compound & symmetry & method & theoretical bandgap [eV] \\
\hline
CdInAsTe & R3m, rhombohedral & HSE06 & 0.35 \\